Simulation summary

| Compound | Symmetry | Case | experiment | Functional | Remark | Result |
|---|---|---|---|---|---|---|
| tetragonal WO3 | P4/nmm | - | WO3 (P21/c): band gap = 2.7 eV | r2SCAN+U+rVV10 | - | calculated bandgap energy 1.21 eV |
| RhNaCs2F6 | Fm-3m | (111) face | - | band alignment (HSE06, as a correction to r2SCAN+rVV10) | about 1.7 eV more on a face of like energy | OER driving force of photogenerated holes at pH 7 from HSE06 0.25 eV |
| NiZrSi2 | Cmcm | (131) face | - | RPBE | - | RPBE adsorption energy of N -0.32 eV |
| Au2Mg5 | Ibam | V_Mg[0] | - | r2SCAN meta-GGA | - | total magnetic moment change ΔM upon vacancy formation 0.00 μB |
| HgCo(SeCN)4 | I-4 | - | - | r2SCAN+rVV10 | - | formation energy from the elements 0.26 eV per atom |
| Co8Ir | I4/mmm | dilute Nb solute | - | r2SCAN meta-GGA | - | niobium heat of solution 0.10 eV; E_sol(Nb) at the solubility limit 2.81 eV; V(cell with one Nb solute) − V(pristine cell) 6.0 Å^3 |
| Cd2SiO4 | Pnma | (210) surface | - | r2SCAN meta-GGA | - | VBM depth below vacuum 6.59 eV |
| InCl3 | Cmcm | (021) face | - | r2SCAN meta-GGA | perhaps lowered by a distortion | surface energy γ 0.20 J/m2 |